Task: estimate the RPBE + Boltzmann transport result for fcc aluminum.
Answer: ρph(295 K) 2.54 μΩ·cm, ρph(373 K) 3.32 μΩ·cm and ρph(673 K) 6.20 μΩ·cm

Q: What does PBEsol + Boltzmann transport with electron-phonon scattering give for CaPb3 (Pm-3m, cubic) (remark: the same calculation in r2SCAN missed its lab check; the lattice has imaginary phonons at 295 K in one or more functionals; may not be converged)?
A: The ρph(295 K) is 21.4 μΩ·cm and the EMFP at 295 K (ρλ product / phonon-limited resistivity) is 10.4 nm.

Task: estimate the r2SCAN + Boltzmann transport result for ditantalum silicide (I4/mcm, tetragonal) (remark: this method missed its lab check).
Answer: electrical resistivity due to phonon scattering at 295 K, current along a 42.7 μΩ·cm, ρc(295 K), phonon-limited 27.9 μΩ·cm and orientationally averaged phonon-limited resistivity at 295 K 36.3 μΩ·cm

Task: estimate the r2SCAN + Boltzmann transport with electron-phonon scattering result for MoNi3 (Pmmn, orthorhombic) (b > c > a) (remark: this method missed its lab check).
Answer: electrical resistivity due to phonon scattering at 295 K, current along a 46.2 μΩ·cm, b-axis phonon-limited resistivity at 295 K 9.87 μΩ·cm, ρc(295 K), phonon-limited 60.4 μΩ·cm, electron-phonon resistivity ρe-ph at 295 K (inverse of the orientationally averaged conductivity) 21.5 μΩ·cm and EMFP at 295 K (ρλ product / phonon-limited resistivity) 4.70 nm

Task: estimate the r2SCAN + Boltzmann transport result for alpha-tungsten.
Answer: ρph(295 K) 4.92 μΩ·cm, ρph(373 K) 6.39 μΩ·cm and ρph(673 K) 12.0 μΩ·cm

Task: estimate the RPBE + Boltzmann transport result for FeSi-type PdAl (remark: the same calculation in r2SCAN missed its lab check).
Answer: ρph(295 K) 13.8 μΩ·cm, ρph(373 K) 17.9 μΩ·cm and ρph(673 K) 32.6 μΩ·cm

Task: estimate the PBEsol + Boltzmann transport result for MAX-phase V2GaC (remark: the same calculation in r2SCAN missed its lab check).
Answer: electrical resistivity due to phonon scattering at 295 K, current along a 14.7 μΩ·cm, ρc(295 K), phonon-limited 31.9 μΩ·cm and orientationally averaged phonon-limited resistivity at 295 K 17.9 μΩ·cm

Q: What does r2SCAN + Boltzmann transport give for L12 ScIr3 (Pm-3m) (remark: this method missed its lab check; the mean free path is too short for Boltzmann transport to be reliable)?
A: The ρph(295 K) is 21.3 μΩ·cm, the ρph(373 K) is 26.6 μΩ·cm and the ρph(673 K) is 44.8 μΩ·cm.

Q: What does r2SCAN + Boltzmann transport give for LiPtGa2 (Fm-3m) (remark: this method missed its lab check)?
A: The ρph(295 K) is 10.6 μΩ·cm, the ρph(373 K) is 13.6 μΩ·cm and the ρph(673 K) is 25.0 μΩ·cm.

Q: What does r2SCAN + Boltzmann transport with electron-phonon scattering give for B20-type rhodium germanide (remark: this method missed its lab check)?
A: The ρph(295 K) is 55.7 μΩ·cm and the EMFP at 295 K (ρλ product / phonon-limited resistivity) is 10.9 nm.

Q: What does RPBE + Boltzmann transport give for Cu2HfIn (Fm-3m, cubic) (remark: the same calculation in r2SCAN missed its lab check)?
A: The ρph(295 K) is 13.7 μΩ·cm, the ρph(373 K) is 17.4 μΩ·cm and the ρph(673 K) is 31.7 μΩ·cm.

Q: What does r2SCAN with spin–orbit coupling + Boltzmann transport give for LaNi2Si (R-3m) (remark: the same calculation in r2SCAN missed its lab check)?
A: The electrical resistivity due to phonon scattering at 295 K, current along a is 12.3 μΩ·cm, the ρc(295 K), phonon-limited is 47.3 μΩ·cm and the orientationally averaged phonon-limited resistivity at 295 K is 16.3 μΩ·cm.

Task: estimate the r2SCAN + Boltzmann transport result for B31 nickel monosilicide (remark: this method missed its lab check).
Answer: electrical resistivity due to phonon scattering at 295 K, current along a 8.66 μΩ·cm, b-axis phonon-limited resistivity at 295 K 9.53 μΩ·cm, ρc(295 K), phonon-limited 9.22 μΩ·cm and orientationally averaged phonon-limited resistivity at 295 K 9.12 μΩ·cm

Task: estimate the r2SCAN with spin–orbit coupling + Boltzmann transport result for body-centered cubic molybdenum.
Answer: ρph(295 K) 5.36 μΩ·cm, ρph(373 K) 7.00 μΩ·cm and ρph(673 K) 13.2 μΩ·cm

Task: estimate the r2SCAN with spin–orbit coupling + Boltzmann transport result for MoPt (Pmma) (remark: the same calculation in r2SCAN missed its lab check).
Answer: electrical resistivity due to phonon scattering at 295 K, current along a 18.1 μΩ·cm, b-axis phonon-limited resistivity at 295 K 15.4 μΩ·cm, ρc(295 K), phonon-limited 39.6 μΩ·cm and orientationally averaged phonon-limited resistivity at 295 K 20.6 μΩ·cm

Q: What does RPBE + Boltzmann transport with electron-phonon scattering give for half-Heusler MgCuSb (F-43m) (remark: the same calculation in r2SCAN missed its lab check)?
A: The ρph(295 K) is 21.2 μΩ·cm and the EMFP at 295 K (ρλ product / phonon-limited resistivity) is 19.0 nm.

Task: estimate the PBEsol + Boltzmann transport with electron-phonon scattering result for L21 Au2ZrIn (remark: the same calculation in r2SCAN missed its lab check).
Answer: ρph(295 K) 24.2 μΩ·cm and EMFP at 295 K (ρλ product / phonon-limited resistivity) 5.88 nm

Q: What does r2SCAN + Boltzmann transport with electron-phonon scattering give for TiRh3 (Pm-3m) (remark: this method missed its lab check)?
A: The ρph(295 K) is 11.9 μΩ·cm and the EMFP at 295 K (ρλ product / phonon-limited resistivity) is 5.95 nm.

Q: What does RPBE + Boltzmann transport with electron-phonon scattering give for NiAs-type CuSn (remark: the same calculation in r2SCAN missed its lab check)?
A: The electrical resistivity due to phonon scattering at 295 K, current along a is 6.40 μΩ·cm, the ρc(295 K), phonon-limited is 8.71 μΩ·cm, the electron-phonon resistivity ρe-ph at 295 K (inverse of the orientationally averaged conductivity) is 7.02 μΩ·cm and the EMFP at 295 K (ρλ product / phonon-limited resistivity) is 13.2 nm.

Q: What does PBEsol + Boltzmann transport with electron-phonon scattering give for B19 AuCd (b is the shortest and c the longest lattice vector) (remark: the same calculation in r2SCAN missed its lab check)?
A: The electrical resistivity due to phonon scattering at 295 K, current along a is 5.25 μΩ·cm, the b-axis phonon-limited resistivity at 295 K is 6.45 μΩ·cm, the ρc(295 K), phonon-limited is 6.41 μΩ·cm, the electron-phonon resistivity ρe-ph at 295 K (inverse of the orientationally averaged conductivity) is 5.98 μΩ·cm and the EMFP at 295 K (ρλ product / phonon-limited resistivity) is 15.1 nm.

Q: What does r2SCAN with spin–orbit coupling + Boltzmann transport give for LuRh3B2 (P6/mmm, hexagonal) (remark: the same calculation in r2SCAN missed its lab check; the mean free path is too short for Boltzmann transport to be reliable)?
A: The electrical resistivity due to phonon scattering at 295 K, current along a is 90.4 μΩ·cm, the ρc(295 K), phonon-limited is 15.8 μΩ·cm and the orientationally averaged phonon-limited resistivity at 295 K is 35.1 μΩ·cm.

Task: estimate the r2SCAN + Boltzmann transport result for fluorite-type platinum dialuminide (remark: this method missed its lab check).
Answer: ρph(295 K) 6.74 μΩ·cm, ρph(373 K) 8.77 μΩ·cm and ρph(673 K) 16.4 μΩ·cm

Q: What does RPBE + Boltzmann transport with electron-phonon scattering give for Ti2Rh (I4/mmm, tetragonal) (remark: the same calculation in r2SCAN missed its lab check)?
A: The electrical resistivity due to phonon scattering at 295 K, current along a is 9.59 μΩ·cm, the ρc(295 K), phonon-limited is 17.6 μΩ·cm, the electron-phonon resistivity ρe-ph at 295 K (inverse of the orientationally averaged conductivity) is 11.3 μΩ·cm and the EMFP at 295 K (ρλ product / phonon-limited resistivity) is 13.3 nm.

Task: estimate the PBEsol + Boltzmann transport with electron-phonon scattering result for gamma''-NbNi3 (I4/mmm, tetragonal) (remark: the same calculation in r2SCAN missed its lab check).
Answer: electrical resistivity due to phonon scattering at 295 K, current along a 8.94 μΩ·cm, ρc(295 K), phonon-limited 16.7 μΩ·cm, electron-phonon resistivity ρe-ph at 295 K (inverse of the orientationally averaged conductivity) 10.6 μΩ·cm and EMFP at 295 K (ρλ product / phonon-limited resistivity) 12.3 nm